{"compound": "OH-terminated anatase TiO2(001) (4.7 terminal OH nm⁻²)", "system": "C atom (in CH3O3S; bonded to 3 H and S) of the adsorbed product of the step OH* + MeSO3H → O3SMe* + H2O, at a coverage of 0.78/nm²", "method": "r2SCAN on r2SCAN+rVV10 geometries", "remark": "the real surface's full reconstruction is left out; the product may have lower forms", "ground-state Bader charge of C [e]": -0.17, "C Bader charge (core-hole state, incl. hole charge) [e]": -1.20, "gain in QTAIM electron population of the adsorbate due to the core hole (exaggerates the charge transfer)": 0.15}
{"compound": "4H-carborundum", "system": "Be at the Si position complexed with Cl at the C position, 4H polytype, charge +1, on the C site with 4 Si at 1.89 Å and the Si site with 4 C at 1.89 to 1.90 Å, atom: C with 1 Be at 1.80 Å and 3 Si at 1.85 Å, 1.8 Å from the defect", "method": "r²SCAN", "ground-state Bader charge of C [e]": -2.76, "change in C Bader charge relative to the perfect crystal [e]": -0.03}